Q: What does DFT-LDA give for the (111) surface of Tl2WCl6 (Fm-3m) (11.6 Å film)?
A: The density of states within about 0.2 eV of the Fermi level is 1.213 states/eV per atom.